formula; space group; system; functional; substitutional energy [eV]
Nb6AlGa; Pm-3; Zn substituting for Ga, 1 in 4; r2SCAN meta-GGA; 0.92
Li₄CoCuIn₂; R3m; Ni_Li defect (next to 1 Co, 3 Cu and 4 Li), substitution level 1/16; MACE-MPA-0 (machine-learned potential); 0.51